{"compound": "PbLa2Se4", "space_group": "I-42d", "method": "DD-r2SCANH with spin-orbit coupling", "smallest vertical gap relative to the band gap Eg, both from DD-r2SCANH [eV]": 0.01}